Calculated properties

pristine tungsten (110) substrate, surface W atom (bonded to 10 W, and to C of the adsorbate; 0.1 Å above the adsorbate-free surface's top heavy atom; one of 2 alike) beside the adsorbed product of the step Ni(CO)4 → Ni(CO)3* + CO*, surface coverage 0.88 nm⁻² by PBEsol ΔSCF on r2SCAN+rVV10 geometries (remark: its lab check passed, but had no case like this; the product may have lower forms) → W 4f7/2 BE (vs. E_F, one-point calibration to experiment) 31.29 eV, W 4f7/2 binding energy shift relative to the substrate peak -0.10 eV